DFT results

Compound, Symmetry, Case, Theory, Result
monoclinic Zn2HgAsI3, Pm, "biaxial ε_∥ = +2.4%, (010) plane", r2SCAN meta-GGA, mean atomic volume 36.2 Å^3/atom
tetragonal ordered BeSn0.5Si0.5As2, I-4, "biaxial ε_∥ = -1.6%, (110) plane", r2SCAN meta-GGA, mean atomic volume 20.1 Å^3/atom
tetragonal TaPt2Cu, I4/mmm, -, TM, enthalpy of formation -0.56 eV/atom
tetragonal ordered CdS0.6Te0.4, I-4m2, -2.25% strain applied along the [001] axis, optB88-vdW, strain energy 0.917 meV atom⁻¹; uniaxial stress σ (positive in tension) -0.413 GPa